Simulation summary

Calculations on Sc5Mg4Co2 [No. 55] with r2SCAN meta-GGA yield a main component Vzz of the EFG tensor at Co of 3.27 ×10²¹ V/m², a quadrupole asymmetry parameter for cobalt of 0.64, a Co quadrupolar coupling magnitude of 33.2 MHz and a frequency of the uppermost Co NQR line of 6.82 MHz. With r2SCAN meta-GGA, we obtain for Ta3V3Rh2 [No. 155] a main component Vzz of the EFG tensor at Ta of 22.5 ×10²¹ V/m², a quadrupole asymmetry parameter for tantalum of 0.02, a Ta quadrupolar coupling magnitude of 1722 MHz, a frequency of the uppermost Ta NQR line of 369 MHz, a main component Vzz of the EFG tensor at V of 0.52 ×10²¹ V/m² and a quadrupole asymmetry parameter for vanadium of 0.38.